Computed values

Compound & Space group & Case & Theory & Remark & Result \\
\hline
O1-nickel dioxide & P$\bar{3}$m1, trigonal & $\mathrm{N_{O}}$ defect & r2SCAN+rVV10 with HSE06 band edges & - & zero phonon line (hole capture at charge -1) 1.66 eV; relaxation energy (hole capture at charge -1) 0.17 eV; mean phonon energy (hole capture at charge -1) 63 meV; lower bound on the Huang Rhys factor (hole capture at charge -1) 2.7; classical barrier to nonradiative capture (hole capture at charge -1) 3.24 eV; emission peak if radiative (hole capture at charge -1) 1.49 eV \\
ordered Mg$_{0.5}$Zn$_{0.5}$S & Pmc2$_{1}$, orthorhombic & $\mathrm{V_{Zn}}$ defect & r2SCAN with HSE06 band edges & further charges may be stable & emission width at 300 K (electron capture at charge -1) 0.39 eV \\
monoclinic hafnia & P2$_{1}$/c, monoclinic & $\mathrm{Sn_{Hf}}$-$\mathrm{Sn_{Hf}}$ associate & HSE06 & - & net spin moment (charge +1) 1 μB; net spin moment (charge 0) 0 μB; net spin moment (charge -2) 0 μB \\
Mg$_{2}$OS & Pmmn, orthorhombic & (010) face, Mg$_{2}$OS termination above Mg$_{2}$OS, from the bulk band edges & HSE06 & - & ionization potential 5.26 eV \\
CuGaSSe & I2$_{1}$2$_{1}$2$_{1}$, orthorhombic & (011) face, S termination above Ga, from the bulk band edges & r2SCAN & - & ionization potential 5.36 eV \\
calcite-type indium orthoborate & - & $\mathrm{C_{O}}$ defect & HSE06 & further charges may be stable & transition level above valence band (+4/+2) 1.30 eV; transition level below conduction band (+4/+2) 3.40 eV; transition level above valence band (+2/+1) 2.32 eV; transition level below conduction band (+2/+1) 2.38 eV; transition level above valence band (+1/0) 2.68 eV; transition level below conduction band (+1/0) 2.02 eV \\
Cr$_{5}$P$_{3}$U & P2$_{1}$/m, monoclinic & (100) face, Cr termination above P and Cr & r2SCAN & - & moment within spheres of topmost atoms (Cr) 3.63 μB; moment within spheres of topmost atoms (U) 2.30 μB \\
rhombohedral samarium oxyfluoride & - & $\mathrm{Zr_{Sm}}$ defect & r2SCAN with HSE06 band edges & - & unpaired electrons outside 4f shells (charge +1) 0.00; unpaired electrons outside 4f shells (charge 0) 1; unpaired electrons outside 4f shells (charge -1) 0.00 \\